gaseous BaH⁻, singlet, anion of: barium monohydride / ωB97X-D3(BJ) / R_Ba–H 2.342 Å